DFT results

fcc Cu(100) with a single Cl adatom per supercell, 102 Å² surface cell by PBEsol + Boltzmann transport (remark: the same calculation in r2SCAN missed its lab check) -> degree of diffuse electron scattering, 1 - p (0 when purely specular) 0.182, slope of film resistivity versus inverse thickness per surface, thick-film limit 2.09 μΩ cm nm, diffuse scattering cross section per defect 18.0 Å², defect contribution to resistivity times film thickness, relative to the clean surface and normalized to 1 defect/nm² 2.07 μΩ cm nm
H/PtSi(010), MnP-type substrate, one adsorbed H atom per cell, 134 Å² surface cell by PBEsol + SOC + Boltzmann transport (remark: the same calculation in r2SCAN missed its lab check on pure metals) -> degree of diffuse electron scattering, 1 - p (0 when purely specular) 0.566, thickness-normalized surface resistivity contribution, Δρ·t per surface, thick film, current-direction average 15.70 μΩ cm nm, surface-scattering contribution to the resistivity–thickness product per surface, thick-film limit, current along [100] 16.40 μΩ cm nm, surface-scattering contribution to the resistivity–thickness product per surface, thick-film limit, current along [001] 14.88 μΩ cm nm, diffuse scattering cross section per defect 33.5 Å², defect contribution to resistivity times film thickness, relative to the clean surface and normalized to 1 defect/nm² 9.30 μΩ cm nm
F/IrAl(110), CsCl-type substrate, one adsorbed F atom per cell, 101 Å² surface cell by r2SCAN + Boltzmann transport (remark: this method missed its lab check on pure metals; a wider cell would probably scatter more) -> degree of diffuse electron scattering, 1 - p (0 when purely specular) 0.260, thickness-normalized surface resistivity contribution, Δρ·t per surface, thick film, current-direction average 11.31 μΩ cm nm, surface-scattering contribution to the resistivity–thickness product per surface, thick-film limit, current along [001] 2.28 μΩ cm nm, surface-scattering contribution to the resistivity–thickness product per surface, thick-film limit, current along [1-10] 20.06 μΩ cm nm, diffuse scattering cross section per defect 1.2 Å², defect contribution to resistivity times film thickness, relative to the clean surface and normalized to 1 defect/nm² 0.53 μΩ cm nm
Al-adsorbed bcc W(100), 1 Al atom per simulation cell, 161 Å² surface cell by r2SCAN + Boltzmann transport (remark: this method missed its lab check; the bare face reconstructs in this cell) -> degree of diffuse electron scattering, 1 - p (0 when purely specular) 0.648, slope of film resistivity versus inverse thickness per surface, thick-film limit 12.61 μΩ cm nm, diffuse scattering cross section per defect 35.6 Å², defect contribution to resistivity times film thickness, relative to the clean surface and normalized to 1 defect/nm² 6.93 μΩ cm nm
O/Ru(11-20) (hcp Ru) at 3.8 O atoms/nm² after random deposition and annealing, mean of 2 samples, 80 Å² surface cell by r2SCAN + Boltzmann transport (remark: this method missed its lab check) -> degree of diffuse electron scattering, 1 - p (0 when purely specular) 0.726, thickness-normalized surface resistivity contribution, Δρ·t per surface, thick film, current-direction average 5.59 μΩ cm nm, surface-scattering contribution to the resistivity–thickness product per surface, thick-film limit, current along [0001] 3.10 μΩ cm nm, surface-scattering contribution to the resistivity–thickness product per surface, thick-film limit, current along [1-100] 8.08 μΩ cm nm
(111)-oriented cubic L12 Al3Li at a coverage of one hydrogen adatom per cell, 111 Å² surface cell by LAK + Boltzmann transport (remark: the same calculation in r2SCAN missed its lab check on pure metals) -> degree of diffuse electron scattering, 1 - p (0 when purely specular) 0.685, slope of film resistivity versus inverse thickness per surface, thick-film limit 10.10 μΩ cm nm, diffuse scattering cross section per defect 0.1 Å², defect contribution to resistivity times film thickness, relative to the clean surface and normalized to 1 defect/nm² 0.02 μΩ cm nm
Al-terminated θ-CuAl2(110) under a thin melt-quenched TaN layer, layer of 44 atoms per nm², mean of 2 samples, cut with its top layer 1.35 Å above the next (Al) layer, termination variant 1, 163 Å² surface cell by PBEsol + Boltzmann transport (remark: the same calculation in r2SCAN missed its lab check on pure metals; a learned potential made the layer) -> degree of diffuse electron scattering, 1 - p (0 when purely specular) 0.820, thickness-normalized surface resistivity contribution, Δρ·t per surface, thick film, current-direction average 10.24 μΩ cm nm, surface-scattering contribution to the resistivity–thickness product per surface, thick-film limit, current along [001] 9.56 μΩ cm nm, surface-scattering contribution to the resistivity–thickness product per surface, thick-film limit, current along [1-10] 10.91 μΩ cm nm
CsCl-type RuSi(110) under a thin melt-quenched Al2O3 layer, layer of 52 atoms per nm², mean of 2 samples, 96 Å² surface cell by r2SCAN + Boltzmann transport (remark: this method missed its lab check on pure metals; a learned potential made the layer; a wider cell would probably scatter more) -> degree of diffuse electron scattering, 1 - p (0 when purely specular) 0.480, thickness-normalized surface resistivity contribution, Δρ·t per surface, thick film, current-direction average 15.73 μΩ cm nm, surface-scattering contribution to the resistivity–thickness product per surface, thick-film limit, current along [001] 13.88 μΩ cm nm, surface-scattering contribution to the resistivity–thickness product per surface, thick-film limit, current along [1-10] 17.65 μΩ cm nm
fcc-Al(111) with post-deposition-annealed O, 3.6 atoms/nm² placed at random, mean of 2 samples, 111 Å² surface cell by r2SCAN + Boltzmann transport (remark: this method missed its lab check; the samples are probably one ordered structure) -> degree of diffuse electron scattering, 1 - p (0 when purely specular) 0.885, slope of film resistivity versus inverse thickness per surface, thick-film limit 8.38 μΩ cm nm
P-3m1 Pt2Al3(01-12) with one adsorbed N atom per cell, 151 Å² surface cell by PBEsol + SOC + Boltzmann transport (remark: the same calculation in r2SCAN missed its lab check on pure metals) -> degree of diffuse electron scattering, 1 - p (0 when purely specular) 0.743, thickness-normalized surface resistivity contribution, Δρ·t per surface, thick film, current-direction average 22.17 μΩ cm nm, surface-scattering contribution to the resistivity–thickness product per surface, thick-film limit, current along [2-1-10] 14.21 μΩ cm nm, surface-scattering contribution to the resistivity–thickness product per surface, thick-film limit, current along [01-1-1] 30.25 μΩ cm nm, diffuse scattering cross section per defect 30.0 Å², defect contribution to resistivity times film thickness, relative to the clean surface and normalized to 1 defect/nm² 8.96 μΩ cm nm
C40 NbSi2(0001) with a flat, clean surface, primitive surface cell by LAK + Boltzmann transport (remark: the same calculation in r2SCAN missed its lab check on pure metals) -> degree of diffuse electron scattering, 1 - p (0 when purely specular) 0.128, thickness-normalized surface resistivity contribution, Δρ·t per surface, thick film, current-direction average 3.65 μΩ cm nm, thick-film resistivity increase times thickness per surface for current along the lower-resistivity of two perpendicular in-plane axes 3.04 μΩ cm nm, added resistivity times thickness per surface of a thick film, current along the more resistive of two perpendicular surface axes 4.26 μΩ cm nm, unrelaxed 1 − p, with p the Fuchs specularity parameter (0 for specular reflection) 0.135, (ρ_film − ρ0)·t/2 for a thick film with two identical, totally diffuse surfaces 28.45 μΩ cm nm
Si-terminated fluorite CoSi2(111) under a thin melt-quenched Ru layer, layer of 30 atoms per nm², mean of 2 samples, cut with its top layer 0.77 Å above the next (Co) layer, 147 Å² surface cell by r2SCAN + Boltzmann transport (remark: this method missed its lab check on pure metals; a learned potential made the layer; so thin a layer can crystallize, which makes the result depend on the cell) -> degree of diffuse electron scattering, 1 - p (0 when purely specular) 0.699, slope of film resistivity versus inverse thickness per surface, thick-film limit 13.19 μΩ cm nm
fcc Ir(110) with a single N adatom per supercell, 125 Å² surface cell by PBEsol + SOC + Boltzmann transport (remark: the same calculation in r2SCAN missed its lab check) -> degree of diffuse electron scattering, 1 - p (0 when purely specular) 0.557, thickness-normalized surface resistivity contribution, Δρ·t per surface, thick film, current-direction average 4.09 μΩ cm nm, surface-scattering contribution to the resistivity–thickness product per surface, thick-film limit, current along [1-10] 3.31 μΩ cm nm, surface-scattering contribution to the resistivity–thickness product per surface, thick-film limit, current along [001] 4.87 μΩ cm nm, diffuse scattering cross section per defect 15.2 Å², defect contribution to resistivity times film thickness, relative to the clean surface and normalized to 1 defect/nm² 1.11 μΩ cm nm
CsCl-type NiAl(110) under a thin melt-quenched SiO2 layer deposited with about 4 extra O atoms per nm², layer of 43 atoms per nm², mean of 2 samples, 93 Å² surface cell by LAK + Boltzmann transport (remark: the same calculation in r2SCAN missed its lab check on pure metals; a learned potential made the layer) -> degree of diffuse electron scattering, 1 - p (0 when purely specular) 0.802, thickness-normalized surface resistivity contribution, Δρ·t per surface, thick film, current-direction average 11.16 μΩ cm nm, surface-scattering contribution to the resistivity–thickness product per surface, thick-film limit, current along [001] 8.31 μΩ cm nm, surface-scattering contribution to the resistivity–thickness product per surface, thick-film limit, current along [1-10] 14.02 μΩ cm nm
Al-terminated θ-CuAl2(110) under a thin melt-quenched Al2O3 layer, layer of 49 atoms per nm², mean of 2 samples, cut with its top layer 1.35 Å above the next (Al) layer, termination variant 1, 163 Å² surface cell by PBEsol + Boltzmann transport (remark: the same calculation in r2SCAN missed its lab check on pure metals; a learned potential made the layer) -> degree of diffuse electron scattering, 1 - p (0 when purely specular) 0.767, thickness-normalized surface resistivity contribution, Δρ·t per surface, thick film, current-direction average 9.57 μΩ cm nm, surface-scattering contribution to the resistivity–thickness product per surface, thick-film limit, current along [001] 8.65 μΩ cm nm, surface-scattering contribution to the resistivity–thickness product per surface, thick-film limit, current along [1-10] 10.50 μΩ cm nm
IrSi (MnP-type) (101) plane, Ir-terminated, no roughness or adsorbates, cut with its top layer 0.21 Å above the next (Si) layer, primitive surface cell by r2SCAN + Boltzmann transport (remark: this method missed its lab check on pure metals) -> degree of diffuse electron scattering, 1 - p (0 when purely specular) 0.625, thickness-normalized surface resistivity contribution, Δρ·t per surface, thick film, current-direction average 20.79 μΩ cm nm, surface-scattering contribution to the resistivity–thickness product per surface, thick-film limit, current along [010] 0.63 μΩ cm nm, surface-scattering contribution to the resistivity–thickness product per surface, thick-film limit, current along [10-1] 41.05 μΩ cm nm, unrelaxed 1 − p, with p the Fuchs specularity parameter (0 for specular reflection) 0.629, (ρ_film − ρ0)·t/2 for a thick film with two identical, totally diffuse surfaces 33.29 μΩ cm nm
clean, flat Si-terminated C40-VSi2(10-11) surface, cut with its top layer 0.60 Å above the next (Si) layer, primitive surface cell by LAK + Boltzmann transport (remark: the same calculation in r2SCAN missed its lab check on pure metals) -> degree of diffuse electron scattering, 1 - p (0 when purely specular) 0.576, thickness-normalized surface resistivity contribution, Δρ·t per surface, thick film, current-direction average 21.10 μΩ cm nm, surface-scattering contribution to the resistivity–thickness product per surface, thick-film limit, current along [1-210] 17.55 μΩ cm nm, surface-scattering contribution to the resistivity–thickness product per surface, thick-film limit, current along [10-1-2] 24.69 μΩ cm nm, unrelaxed 1 − p, with p the Fuchs specularity parameter (0 for specular reflection) 0.590, (ρ_film − ρ0)·t/2 for a thick film with two identical, totally diffuse surfaces 36.62 μΩ cm nm
Al-adsorbed Si-terminated NiSi2(111) surface of the fluorite phase, 1 Al atom per cell, cut with its top layer 0.78 Å above the next (Ni) layer, 151 Å² surface cell by PBEsol + Boltzmann transport (remark: the same calculation in r2SCAN missed its lab check on pure metals) -> degree of diffuse electron scattering, 1 - p (0 when purely specular) 0.548, slope of film resistivity versus inverse thickness per surface, thick-film limit 15.52 μΩ cm nm, diffuse scattering cross section per defect 7.6 Å², defect contribution to resistivity times film thickness, relative to the clean surface and normalized to 1 defect/nm² 2.15 μΩ cm nm
RhSi (MnP-type) (100) plane, Si-terminated, no roughness or adsorbates, cut with its top layer 1.01 Å above the next (Rh) layer, primitive surface cell by PBEsol + Boltzmann transport (remark: the same calculation in r2SCAN missed its lab check on pure metals) -> degree of diffuse electron scattering, 1 - p (0 when purely specular) 0.164, thickness-normalized surface resistivity contribution, Δρ·t per surface, thick film, current-direction average 4.10 μΩ cm nm, surface-scattering contribution to the resistivity–thickness product per surface, thick-film limit, current along [010] 1.41 μΩ cm nm, surface-scattering contribution to the resistivity–thickness product per surface, thick-film limit, current along [001] 6.79 μΩ cm nm, unrelaxed 1 − p, with p the Fuchs specularity parameter (0 for specular reflection) 0.117, (ρ_film − ρ0)·t/2 for a thick film with two identical, totally diffuse surfaces 24.96 μΩ cm nm
fcc Cu(110) under a thin melt-quenched TaN layer, layer of 44 atoms per nm², mean of 2 samples, 108 Å² surface cell by LAK + Boltzmann transport (remark: the same calculation in r2SCAN missed its lab check; a learned potential made the layer) -> degree of diffuse electron scattering, 1 - p (0 when purely specular) 0.986, thickness-normalized surface resistivity contribution, Δρ·t per surface, thick film, current-direction average 13.00 μΩ cm nm, surface-scattering contribution to the resistivity–thickness product per surface, thick-film limit, current along [1-10] 12.73 μΩ cm nm, surface-scattering contribution to the resistivity–thickness product per surface, thick-film limit, current along [001] 13.28 μΩ cm nm
clean, flat fcc Rh(211) surface, primitive surface cell by LAK + Boltzmann transport (remark: the same calculation in r2SCAN missed its lab check) -> degree of diffuse electron scattering, 1 - p (0 when purely specular) 0.828, thickness-normalized surface resistivity contribution, Δρ·t per surface, thick film, current-direction average 4.84 μΩ cm nm, surface-scattering contribution to the resistivity–thickness product per surface, thick-film limit, current along [01-1] 4.06 μΩ cm nm, surface-scattering contribution to the resistivity–thickness product per surface, thick-film limit, current along [1-1-1] 5.63 μΩ cm nm, unrelaxed 1 − p, with p the Fuchs specularity parameter (0 for specular reflection) 0.807, (ρ_film − ρ0)·t/2 for a thick film with two identical, totally diffuse surfaces 5.85 μΩ cm nm
F-adsorbed Si-terminated CoSi2(111) surface of the fluorite phase, 1 F atom per cell, cut with its top layer 0.77 Å above the next (Co) layer, 147 Å² surface cell by LAK + Boltzmann transport (remark: the same calculation in r2SCAN missed its lab check on pure metals) -> degree of diffuse electron scattering, 1 - p (0 when purely specular) 0.424, slope of film resistivity versus inverse thickness per surface, thick-film limit 8.08 μΩ cm nm, diffuse scattering cross section per defect 18.5 Å², defect contribution to resistivity times film thickness, relative to the clean surface and normalized to 1 defect/nm² 3.53 μΩ cm nm
I4/mmm Pt2Si(112) roughened by 0.5 monolayer of its own atoms on random lattice sites, mean of 2 samples, 137 Å² surface cell by PBEsol + Boltzmann transport (remark: the same calculation in r2SCAN missed its lab check on pure metals) -> degree of diffuse electron scattering, 1 - p (0 when purely specular) 0.884, thickness-normalized surface resistivity contribution, Δρ·t per surface, thick film, current-direction average 26.68 μΩ cm nm, surface-scattering contribution to the resistivity–thickness product per surface, thick-film limit, current along [11-1] 23.95 μΩ cm nm, surface-scattering contribution to the resistivity–thickness product per surface, thick-film limit, current along [1-10] 29.34 μΩ cm nm
MnP-type NiSi(010) roughened by a half-monolayer strip of its own atoms between two straight steps, steps about 11.1 Å apart, 114 Å² surface cell by r2SCAN + Boltzmann transport (remark: this method missed its lab check on pure metals; the bare face reconstructs in this cell) -> degree of diffuse electron scattering, 1 - p (0 when purely specular) 0.691, thickness-normalized surface resistivity contribution, Δρ·t per surface, thick film, current-direction average 14.99 μΩ cm nm, single-surface contribution to Δρ·d in a thick film with [100] current parallel to the steps 8.31 μΩ cm nm, Δρ·d per surface (thick-film limit, current along [001], across the steps) 21.77 μΩ cm nm
Mo(110) (bcc) + 8.0 at./nm² C (random deposition + anneal), mean of 2 samples, 112 Å² surface cell by PBEsol + Boltzmann transport (remark: the same calculation in r2SCAN missed its lab check) -> degree of diffuse electron scattering, 1 - p (0 when purely specular) 0.771, thickness-normalized surface resistivity contribution, Δρ·t per surface, thick film, current-direction average 7.90 μΩ cm nm, surface-scattering contribution to the resistivity–thickness product per surface, thick-film limit, current along [001] 9.00 μΩ cm nm, surface-scattering contribution to the resistivity–thickness product per surface, thick-film limit, current along [1-10] 6.80 μΩ cm nm
Si3N4-capped hcp Ru(10-10) with a thin, melt-quenched cap, layer of 46 atoms per nm², mean of 2 samples, cut with its top layer 0.78 Å above the next, 92 Å² surface cell by r2SCAN + Boltzmann transport (remark: this method missed its lab check; a learned potential made the layer) -> degree of diffuse electron scattering, 1 - p (0 when purely specular) 0.803, thickness-normalized surface resistivity contribution, Δρ·t per surface, thick film, current-direction average 5.43 μΩ cm nm, surface-scattering contribution to the resistivity–thickness product per surface, thick-film limit, current along [1-210] 7.25 μΩ cm nm, surface-scattering contribution to the resistivity–thickness product per surface, thick-film limit, current along [0001] 3.62 μΩ cm nm
RuAl(110) (CsCl type) + 0.75 ML self-adatoms (random lattice sites), mean of 2 samples, 101 Å² surface cell by r2SCAN + Boltzmann transport (remark: this method missed its lab check on pure metals) -> degree of diffuse electron scattering, 1 - p (0 when purely specular) 0.804, thickness-normalized surface resistivity contribution, Δρ·t per surface, thick film, current-direction average 8.77 μΩ cm nm, surface-scattering contribution to the resistivity–thickness product per surface, thick-film limit, current along [001] 5.02 μΩ cm nm, surface-scattering contribution to the resistivity–thickness product per surface, thick-film limit, current along [1-10] 12.52 μΩ cm nm
bcc Mo(211) under a thin melt-quenched Ru layer, layer of 33 atoms per nm², mean of 2 samples, 146 Å² surface cell by r2SCAN + Boltzmann transport (remark: this method missed its lab check; a learned potential made the layer; so thin a layer can crystallize, which makes the result depend on the cell; the samples are probably one ordered structure) -> degree of diffuse electron scattering, 1 - p (0 when purely specular) 0.635, thickness-normalized surface resistivity contribution, Δρ·t per surface, thick film, current-direction average 7.29 μΩ cm nm, surface-scattering contribution to the resistivity–thickness product per surface, thick-film limit, current along [1-1-1] 6.44 μΩ cm nm, surface-scattering contribution to the resistivity–thickness product per surface, thick-film limit, current along [01-1] 8.14 μΩ cm nm
D022 Al3Ta(112) with a flat, clean surface, primitive surface cell by PBEsol + Boltzmann transport (remark: the same calculation in r2SCAN missed its lab check on pure metals) -> degree of diffuse electron scattering, 1 - p (0 when purely specular) 0.685, thickness-normalized surface resistivity contribution, Δρ·t per surface, thick film, current-direction average 73.60 μΩ cm nm, surface-scattering contribution to the resistivity–thickness product per surface, thick-film limit, current along [11-1] 97.50 μΩ cm nm, surface-scattering contribution to the resistivity–thickness product per surface, thick-film limit, current along [1-10] 49.41 μΩ cm nm, unrelaxed 1 − p, with p the Fuchs specularity parameter (0 for specular reflection) 0.682, (ρ_film − ρ0)·t/2 for a thick film with two identical, totally diffuse surfaces 107.43 μΩ cm nm
bare CsCl-type NiAl(110) with an atomically flat surface, primitive surface cell by PBEsol + Boltzmann transport (remark: the same calculation in r2SCAN missed its lab check on pure metals) -> degree of diffuse electron scattering, 1 - p (0 when purely specular) 0.193, thickness-normalized surface resistivity contribution, Δρ·t per surface, thick film, current-direction average 2.66 μΩ cm nm, surface-scattering contribution to the resistivity–thickness product per surface, thick-film limit, current along [001] 2.59 μΩ cm nm, surface-scattering contribution to the resistivity–thickness product per surface, thick-film limit, current along [1-10] 2.74 μΩ cm nm, unrelaxed 1 − p, with p the Fuchs specularity parameter (0 for specular reflection) 0.175, (ρ_film − ρ0)·t/2 for a thick film with two identical, totally diffuse surfaces 13.77 μΩ cm nm
(111)-oriented cubic L12 Al3Zr at a coverage of one hydrogen adatom per cell, 116 Å² surface cell by PBEsol + Boltzmann transport (remark: the same calculation in r2SCAN missed its lab check on pure metals; a wider cell would probably scatter more) -> degree of diffuse electron scattering, 1 - p (0 when purely specular) 0.544, slope of film resistivity versus inverse thickness per surface, thick-film limit 9.38 μΩ cm nm, diffuse scattering cross section per defect 3.5 Å², defect contribution to resistivity times film thickness, relative to the clean surface and normalized to 1 defect/nm² 0.61 μΩ cm nm
C54 TiSi2(001) with one adsorbed S atom per cell, 157 Å² surface cell, with a the shortest axis and c the longest by PBEsol + Boltzmann transport (remark: the same calculation in r2SCAN missed its lab check on pure metals; the bare face reconstructs in this cell) -> degree of diffuse electron scattering, 1 - p (0 when purely specular) 0.534, thickness-normalized surface resistivity contribution, Δρ·t per surface, thick film, current-direction average 8.80 μΩ cm nm, surface-scattering contribution to the resistivity–thickness product per surface, thick-film limit, current along [100] 9.24 μΩ cm nm, surface-scattering contribution to the resistivity–thickness product per surface, thick-film limit, current along [010] 8.37 μΩ cm nm, diffuse scattering cross section per defect 45.2 Å², defect contribution to resistivity times film thickness, relative to the clean surface and normalized to 1 defect/nm² 7.46 μΩ cm nm